Formula, Theory, Remark, Formation energy when neutral (from fcc Pt and bcc Mo) [eV]
Pt on Mo's site in free-standing monolayer 2H-MoS2, rev-vdW-DF2, not checked against measurements, 5.01